[r2SCAN] indium gallium oxide (amorphous, 2 In per 1 Ga), In atom (bonded to 5 O and 1 H; to 6 O without the defect; 2.03 Å from the defect) at an O vacancy holding one H (charge +1; as H on metal; the missing O was bonded to 2 In and 1 Ga; nearest metals Ga at 1.9 Å, In at 2.1 Å, In at 2.4 Å, Ga at 3.0 Å and In at 3.1 Å) (remark: such values missed their lab check, which had only other elements; a learned potential made the glass): quadrupole coupling C_Q of ¹¹⁵In = 182 MHz, field-gradient asymmetry η = 0.68
[HSE06 on r2SCAN geometries] amorphous 3:2:1 indium-gallium-zinc oxide, In atom (bonded to 5 O; 3.83 Å from the defect) at an O vacancy (charge 0; the missing O was bonded to 1 In, 2 Ga and 1 Zn; nearest metals In at 1.6 Å, Ga at 1.6 Å, Ga at 2.7 Å, Zn at 3.1 Å and Ga at 3.2 Å) (remark: such values missed their lab check, which had only other elements; a learned potential made the glass; the structure isn't a minimum in HSE06): quadrupole coupling C_Q of ¹¹⁵In = -237 MHz
[r2SCAN] amorphous 3:1:1 indium-gallium-zinc oxide, In atom (bonded to 4 O; to 5 O without the defect; 2.33 Å from the defect) at an O vacancy (charge 0; the missing O was bonded to 4 In; nearest metals In at 1.9 Å, In at 2.3 Å, In at 2.6 Å, In at 2.6 Å and In at 2.8 Å) (remark: such values missed their lab check, which had only other elements; a learned potential made the glass; it may ionize in a larger cell): quadrupole coupling C_Q of ¹¹⁵In = -348 MHz, field-gradient asymmetry η = 0.53
[HSE06 on r2SCAN geometries] indium zinc oxide (amorphous, 5 In per 1 Zn), In atom (bonded to 5 O at 2.03 to 2.26 Å), undefected host, quenched structure no. 6 (remark: such values missed their lab check, which had only other elements; a learned potential made the glass): quadrupole coupling C_Q of ¹¹⁵In = 159 MHz
[HSE06 on r2SCAN geometries] indium zinc oxide (amorphous, 1 In per 1 Zn), In atom (bonded to 6 O; 2.90 Å from the defect) at interstitial H (charge -1; as a hydroxyl; nearest metals In at 2.5 Å, In at 2.5 Å, In at 2.7 Å, Zn at 2.8 Å and In at 2.9 Å) (remark: such values missed their lab check, which had only other elements; a learned potential made the glass; it may ionize in a larger cell; metals trap two of the electrons, and in HSE06 such forms are almost never as stable as charge +1): quadrupole coupling C_Q of ¹¹⁵In = 194 MHz
[r2SCAN] amorphous In-Zn oxide (In:Zn = 2:1), In atom (bonded to 5 O at 2.06 to 2.24 Å) (the higher in coupling of 2 such), defect-free, quenched sample 8 (remark: such values missed their lab check, which had only other elements; a learned potential made the glass): quadrupole coupling C_Q of ¹¹⁵In = 97 MHz, field-gradient asymmetry η = 0.01
[HSE06 on r2SCAN geometries] amorphous 2:1:3 indium-gallium-zinc oxide, In atom (bonded to 6 O; to 5 O without the defect; 3.90 Å from the defect) at an O vacancy (charge +2; the missing O was bonded to 3 In and 1 Zn; nearest metals In at 2.3 Å, In at 2.3 Å, In at 2.4 Å, Zn at 2.8 Å and Zn at 3.3 Å) (remark: such values missed their lab check, which had only other elements; a learned potential made the glass): quadrupole coupling C_Q of ¹¹⁵In = -212 MHz
[r2SCAN] amorphous In-Ga-Zn oxide (In:Ga:Zn = 1:1:2), In atom (bonded to 5 O at 2.07 to 2.28 Å), defect-free, quenched sample 7 (remark: such values missed their lab check, which had only other elements; a learned potential made the glass): quadrupole coupling C_Q of ¹¹⁵In = 282 MHz, field-gradient asymmetry η = 0.87
[HSE06 on r2SCAN geometries] InGaZnO4 (amorphous), In atom (bonded to 6 O; 3.76 Å from the defect) at an O vacancy holding one H (charge -1; as H on metal; the missing O was bonded to 2 In and 2 Zn; nearest metals Zn at 1.8 Å, Zn at 2.0 Å, In at 2.1 Å, In at 2.6 Å and Zn at 3.8 Å) (remark: such values missed their lab check, which had only other elements; a learned potential made the glass; it may ionize in a larger cell; metals trap two of the electrons, and in HSE06 such forms are almost never as stable as charge +1): quadrupole coupling C_Q of ¹¹⁵In = 176 MHz
[r2SCAN] amorphous In-Ga-Zn oxide (In:Ga:Zn = 10:1:1), In atom (bonded to 6 O at 2.10 to 2.33 Å), defect-free, quenched sample 6 (remark: such values missed their lab check, which had only other elements; a learned potential made the glass): quadrupole coupling C_Q of ¹¹⁵In = -232 MHz, field-gradient asymmetry η = 0.55
[LAK on r2SCAN geometries] In2O3 (amorphous), In atom (bonded to 6 O; 3.58 Å from the defect) at interstitial H (charge -1; as a hydroxyl; nearest metals In at 2.5 Å, In at 2.6 Å, In at 2.8 Å, In at 2.9 Å and In at 3.3 Å) (remark: such values missed their lab check, which had only other elements; a learned potential made the glass; it may ionize in a larger cell; metals trap two of the electrons, and in HSE06 such forms are almost never as stable as charge +1): quadrupole coupling C_Q of ¹¹⁵In = 84 MHz
[r2SCAN] indium gallium oxide (amorphous, 3 In per 1 Ga), In atom (bonded to 5 O at 2.07 to 2.28 Å), undefected host, quenched structure no. 6 (remark: such values missed their lab check, which had only other elements; a learned potential made the glass): quadrupole coupling C_Q of ¹¹⁵In = -267 MHz, field-gradient asymmetry η = 0.70
[HSE06 on r2SCAN geometries] amorphous 5:1:6 indium-gallium-zinc oxide, In atom (bonded to 6 O at 2.09 to 2.26 Å), undefected host, quenched structure no. 7 (remark: such values missed their lab check, which had only other elements; a learned potential made the glass): quadrupole coupling C_Q of ¹¹⁵In = 127 MHz
[r2SCAN] amorphous 1:4:1 indium-gallium-zinc oxide, In atom (bonded to 5 O; to 6 O without the defect; 3.15 Å from the defect) at interstitial H (charge +1; as a hydroxyl; nearest metals Ga at 2.4 Å, Ga at 2.4 Å, Zn at 2.4 Å, Ga at 2.8 Å and Zn at 3.1 Å) (remark: such values missed their lab check, which had only other elements; a learned potential made the glass): quadrupole coupling C_Q of ¹¹⁵In = 205 MHz, field-gradient asymmetry η = 0.58
[r2SCAN] amorphous In-Zn oxide (In:Zn = 1:5), In atom (bonded to 5 O; to 6 O without the defect; 2.42 Å from the defect) at an O vacancy (charge +2; the missing O was bonded to 2 In and 2 Zn; nearest metals In at 2.2 Å, Zn at 2.2 Å, In at 2.4 Å, Zn at 2.5 Å and Zn at 3.2 Å) (remark: such values missed their lab check, which had only other elements; a learned potential made the glass; the structure isn't a minimum in HSE06): quadrupole coupling C_Q of ¹¹⁵In = 162 MHz, field-gradient asymmetry η = 0.89
[LAK on r2SCAN geometries] amorphous 2:3:1 indium-gallium-zinc oxide, In atom (bonded to 6 O; 3.68 Å from the defect) at interstitial H (charge -1; as H on metal; nearest metals Ga at 1.9 Å, Ga at 2.0 Å, In at 2.0 Å, Zn at 2.6 Å and In at 3.3 Å) (remark: such values missed their lab check, which had only other elements; a learned potential made the glass; usually not the lowest form at this charge): quadrupole coupling C_Q of ¹¹⁵In = 102 MHz
[HSE06 on r2SCAN geometries] indium gallium oxide (amorphous, 1 In per 5 Ga), In atom (bonded to 5 O; 2.56 Å from the defect) at interstitial H (charge +1; as a hydroxyl; nearest metals Ga at 2.4 Å, In at 2.6 Å, Ga at 2.7 Å, Ga at 2.9 Å and Ga at 3.0 Å) (remark: such values missed their lab check, which had only other elements; a learned potential made the glass): quadrupole coupling C_Q of ¹¹⁵In = 193 MHz
[HSE06 on r2SCAN geometries] amorphous 4:1:1 indium-gallium-zinc oxide, In atom (bonded to 6 O at 2.08 to 2.35 Å), undefected host, quenched structure no. 5 (remark: such values missed their lab check, which had only other elements; a learned potential made the glass): quadrupole coupling C_Q of ¹¹⁵In = 142 MHz
[HSE06 on r2SCAN geometries] amorphous In-Zn oxide (In:Zn = 1:3), In atom (bonded to 5 O at 2.08 to 2.24 Å), defect-free, quenched sample 5 (remark: such values missed their lab check, which had only other elements; a learned potential made the glass; the sign means little, as η is near 1): quadrupole coupling C_Q of ¹¹⁵In = -143 MHz
[r2SCAN] amorphous In-Ga oxide (In:Ga = 1:2), In atom (bonded to 5 O at 2.09 to 2.32 Å), defect-free, quenched sample 5 (remark: such values missed their lab check, which had only other elements; a learned potential made the glass; the sign means little, as η is near 1): quadrupole coupling C_Q of ¹¹⁵In = 198 MHz, field-gradient asymmetry η = 0.92
[r2SCAN] amorphous 1:3:6 indium-gallium-zinc oxide, In atom (bonded to 5 O at 2.06 to 2.18 Å), undefected host, quenched structure no. 8 (remark: such values missed their lab check, which had only other elements; a learned potential made the glass): quadrupole coupling C_Q of ¹¹⁵In = 302 MHz, field-gradient asymmetry η = 0.48
[HSE06 on r2SCAN geometries] amorphous In-Ga-Zn oxide (In:Ga:Zn = 4:2:3), In atom (with a share of the trapped electrons; neighbours O at 2.14, 2.15 and 2.24 Å; nearest metal Zn at 2.52 Å; 1.83 Å from the defect) at an O vacancy with one H 2.7 Å away (charge -1; as H on metal; the missing O was bonded to 1 In, 1 Ga and 1 Zn; the metals nearest to the vacant site are Zn at 1.8 Å, In at 1.8 Å, In at 2.8 Å, In at 2.9 Å and Ga at 3.1 Å) (remark: such values missed their lab check, which had only other elements; a learned potential made the glass; metals trap two of the electrons, and in HSE06 such forms are almost never as stable as charge +1): quadrupole coupling C_Q of ¹¹⁵In = -478 MHz, field-gradient asymmetry η = 0.33
[LAK on r2SCAN geometries] indium zinc oxide (amorphous, 1 In per 2 Zn), In atom (bonded to 6 O; 2.65 Å from the defect) at interstitial H (charge +1; as a hydroxyl; nearest metals Zn at 2.3 Å, Zn at 2.5 Å, In at 2.7 Å, In at 2.7 Å and In at 2.7 Å) (remark: such values missed their lab check, which had only other elements; a learned potential made the glass): quadrupole coupling C_Q of ¹¹⁵In = -206 MHz
[HSE06 on r2SCAN geometries] amorphous In-Ga oxide (In:Ga = 1:1), In atom (bonded to 6 O; 2.64 Å from the defect) at an O vacancy holding two H (charge +2; as one H on metal and a hydroxyl; the missing O was bonded to 2 In and 1 Ga; nearest metals Ga at 1.8 Å, In at 2.3 Å, In at 2.9 Å, In at 3.7 Å and Ga at 3.7 Å) (remark: such values missed their lab check, which had only other elements; a learned potential made the glass): quadrupole coupling C_Q of ¹¹⁵In = -224 MHz
[r2SCAN] amorphous In-Ga-Zn oxide (In:Ga:Zn = 1:2:1), In atom (bonded to 5 O at 2.05 to 2.54 Å), defect-free, quenched sample 7 (remark: such values missed their lab check, which had only other elements; a learned potential made the glass): quadrupole coupling C_Q of ¹¹⁵In = -332 MHz, field-gradient asymmetry η = 0.82
[r2SCAN] amorphous 5:1:3 indium-gallium-zinc oxide, In atom (bonded to 6 O; 3.00 Å from the defect) at an O vacancy holding one H (charge -1; as H on metal; the missing O was bonded to 1 In, 1 Ga and 1 Zn; nearest metals Zn at 1.5 Å, In at 2.1 Å, Ga at 2.5 Å, Zn at 3.3 Å and Zn at 3.4 Å) (remark: such values missed their lab check, which had only other elements; a learned potential made the glass; it may ionize in a larger cell; metals trap two of the electrons, and in HSE06 such forms are almost never as stable as charge +1; the sign means little, as η is near 1): quadrupole coupling C_Q of ¹¹⁵In = 107 MHz, field-gradient asymmetry η = 0.91